{"compound": "La on Si's site near the interface of SiO2 on the polar faces of 4H-SiC", "system": "0.9 Å into the 4H-SiC from interface 2, the C face, (000-1), of 4H-SiC against SiO2, at a site bonded to 4 C", "method": "HISS", "remark": "one site in one model; one charge is only metastable; includes a wider rearrangement of the stack; not converged with the cell's size", "defect level (-1/-2) above EV of 4H-SiC [eV]": 3.90}